DFT results

PBEsol predicts that cobalt cadmium arsenide (CoCdAs) (P4/nmm, No. 129) has a cell parameter a of 4.016 angstrom and a c-axis lattice parameter of 5.980 angstrom.

PBEsol predicts that a substitutional Pb impurity at the Al site in wurtzite aluminum phosphide (1 in 18) has a cell parameter a of 3.898 angstrom, a c-axis lattice parameter of 6.369 angstrom, a doped-site bond distance d_avg, averaged over the 4 nearest neighbours of 2.646 angstrom and a per-atom volume change ΔV/V0 of 2.039 %.

PBE predicts that Sc substituting for Y (site 1 of 2) in Y4HfZrO10 (Amm2) (1 in 8) has a cell parameter a of 10.88 angstrom, a b of 4.095 angstrom, a c-axis lattice parameter of 11.15 angstrom, a doped-site bond distance d_avg, averaged over the 6 nearest neighbours of 2.193 angstrom and a per-atom volume change ΔV/V0 of -1.584 %.

PBEsol predicts that Sn2Ge3SiN8 (C2/m, No. 12) has a cell parameter a of 10.30 angstrom, a b of 5.998 angstrom and a c-axis lattice parameter of 5.957 angstrom.

rev-vdW-DF2 predicts that a substitutional P impurity at the Te site (next to 3 W) in tungsten molybdenum telluride (WMoTe4) (P-6m2, No. 187) (1 in 16) has a cell parameter a of 3.524 angstrom, a c-axis lattice parameter of 13.90 angstrom, a doped-site bond distance d_avg, averaged over the 3 nearest neighbours of 2.417 angstrom and a per-atom volume change ΔV/V0 of -1.890 %.

PBE gives Bi substituting for As (next to 4 Ga) in Ga2AlAs3 (P3m1) (1 in 12) a cell parameter a of 4.104 angstrom, a c-axis lattice parameter of 10.03 angstrom, a doped-site bond distance d_avg, averaged over the 4 nearest neighbours of 2.668 angstrom and a per-atom volume change ΔV/V0 of 2.950 %.

LDA predicts that potassium platinum sulfide (K2PtS2) (C2/m, No. 12) has a cell parameter a of 7.742 angstrom, a b of 9.168 angstrom and a c-axis lattice parameter of 3.583 angstrom.

PBE gives a substitutional K impurity at the Sr site in strontium beryllium oxide (SrBe3O4) (P-62c, No. 190) (1 in 6) a cell parameter a of 4.637 angstrom, a c-axis lattice parameter of 8.990 angstrom, a doped-site bond distance d_avg, averaged over the 17 nearest neighbours of 2.918 angstrom and a per-atom volume change ΔV/V0 of 0.381 %.

r2SCAN predicts that a substitutional Sb impurity at the Ge site (site 1 of 3) in Ge3SiO8 (P2, No. 3) (1 in 6) has a cell parameter a of 4.359 angstrom, a b of 5.319 angstrom, a c-axis lattice parameter of 4.806 angstrom, a doped-site bond distance d_avg, averaged over the 6 nearest neighbours of 2.058 angstrom and a per-atom volume change ΔV/V0 of 5.735 %.

In the lab, CoTe (P63/mmc) shows a = 3.89, c = 5.36 Å (NiAs type, composition may deviate from nominal) and a density of 8.8 g/cm³ (hexagonal, 298 K). PBE predicts that cobalt(II) telluride (P63/mmc, No. 194) has a cell parameter a of 3.933 angstrom, a c-axis lattice parameter of 5.313 angstrom, a crystallographic density Dx of 8.702 g/cm3, an average nearest-neighbor distance of 2.631 angstrom and a shortest nearest-neighbor distance of 2.631 angstrom.

PBEsol predicts that a substitutional Ta impurity at the Sn site in SnGeSi2O8 (Immm, No. 71) (1 in 4) has a cell parameter a of 5.770 angstrom, a b of 6.145 angstrom, a c-axis lattice parameter of 6.312 angstrom, a doped-site bond distance d_avg, averaged over the 6 nearest neighbours of 1.988 angstrom and a per-atom volume change ΔV/V0 of 0.195 %.

r2SCAN gives a substitutional O impurity at the N site (site 3 of 4) in GeSi2N4 (R3m, No. 160) (1 in 16) a cell parameter a of 5.567 angstrom, a c-axis lattice parameter of 14.06 angstrom, a doped-site bond distance d_avg, averaged over the 4 nearest neighbours of 1.992 angstrom and a per-atom volume change ΔV/V0 of 2.177 %.